DFT results

With r2SCAN, we obtain for Ca₂Ir₃Ga [R-3m] an electric field gradient Vzz at Ir of -26.3 ×10²¹ V/m² and a quadrupole asymmetry parameter for iridium of 0.27. Calculations on α-SnO [P4/nmm] with r2SCAN+rVV10 yield a 0 K compliance matrix element S13 of -2.06 1/TPa.